DFT results

crystal & system & method & remark & O 1s binding energy relative to the average for oxygen in the defect-free film [eV] \\
\hline
amorphous InGaZnO4 (a-InGaZnO4) & O atom (neighbours Ga at 1.84 Å (which has 4 O), In at 2.12 Å (5 O), In at 2.16 Å (5 O); 3.27 Å from the defect) at an O vacancy holding one H (charge -1; as H on metal; the missing O was bonded to 3 In and 1 Ga; nearest metals Ga at 1.5 Å, Zn at 1.9 Å, Ga at 2.2 Å, Zn at 3.2 Å and Ga at 3.3 Å) & LAK ΔSCF on r2SCAN geometries & not checked against measurements; a learned potential made the glass; metals trap two of the electrons, and in HSE06 such forms are almost never as stable as charge +1; without the cell's charged background, about 0.2 eV higher per unit of positive charge & -0.05 \\